Task: estimate the HSE06 result for an N dangling bond (backed by two Si) near the interface of SiO2 on Si3N4 (model 2) (distance from interface 2 into the amorphous Si3N4: 1.6 Å) (remark: one site in one model; this method missed its lab check).
Answer: Fermi level above the amorphous Si3N4 VBM at which charge states 0 and -1 have equal formation energy 1.10 eV